DFT results

| Compound | System | Functional | Remark | Hafnium-177 hyperfine interaction tensor eigenvalue closest to zero [MHz] | ¹⁷⁷Hf A-tensor eigenvalue of intermediate magnitude [MHz] | ¹⁷⁷Hf principal hyperfine coupling constant (largest in magnitude) [MHz] |
|---|---|---|---|---|---|---|
| baddeleyite-type hafnium oxide | tungsten substituting for hafnium complexed with an oxygen vacancy (W_Hf–V_O), charge +1, spin 1/2, on the O site with 4 Hf at a mean 2.20 Å, about C1 symmetry, nucleus: Hf with 7 O at 2.03 to 2.26 Å, 3.55 Å from the atom with the most spin | HSE06 | hardly checked against measurements for such a metal; the isotropic part lacks core polarization | 7.86 | 8.35 | 9.69 |